compound & symmetry & method & interband part of Im ε(ω) at a photon energy of 3 eV & interband part of Im ε(ω) at a photon energy of 5 eV \\
\hline
Y3Pd12Sn & P4/mmm & r2SCAN & 18 & 9.5 \\